Computed values

Task: estimate the r²SCAN result for Sr2PdSi2 (space group C2/m).
Answer: colour CIELAB (L*) 72, colour CIELAB (a*) -2, colour CIELAB (b*) 5 and colour CIELAB (C*) 6

Task: estimate the r²SCAN result for Y8PSe4S3 (space group R-3m, no. 166).
Answer: colour CIELAB (L*) 77, colour CIELAB (a*) 3, colour CIELAB (b*) 49 and colour CIELAB (C*) 49

Q: What does r²SCAN give for Zr2Ni3Sn2 (space group R3m, no. 160)?
A: The colour CIELAB (L*) is 74, the colour CIELAB (a*) is -1, the colour CIELAB (b*) is 2 and the colour CIELAB (C*) is 2.

Q: What does r²SCAN give for Sc4SnC2Te (space group P-6m2, no. 187)?
A: The colour CIELAB (L*) is 74, the colour CIELAB (a*) is 3, the colour CIELAB (b*) is 12 and the colour CIELAB (C*) is 12.

Task: estimate the r²SCAN result for Ni3Sn4 (space group C2/m, no. 12).
Answer: colour CIELAB (L*) 79, colour CIELAB (a*) 1, colour CIELAB (b*) 4 and colour CIELAB (C*) 4

Task: estimate the r²SCAN result for Sr2La3Si7 (space group P-62m, no. 189).
Answer: colour CIELAB (L*) 76, colour CIELAB (a*) -2, colour CIELAB (b*) 6 and colour CIELAB (C*) 6

Task: estimate the r²SCAN result for Hf2Nb2Ru (space group I4/mmm, no. 139).
Answer: colour CIELAB (L*) 79, colour CIELAB (a*) 0.00, colour CIELAB (b*) 0.00 and colour CIELAB (C*) 0.00

Q: What does r²SCAN give for ZnGa2Al4 (space group P21/m, no. 11)?
A: The colour CIELAB (L*) is 96, the colour CIELAB (a*) is 0.00, the colour CIELAB (b*) is 0.00 and the colour CIELAB (C*) is 0.00.